DFT results

r2SCAN meta-GGA predicts that CdPb3F8 in Pm-3m, no. 221 has an electron effective mass of 1.30 m_e.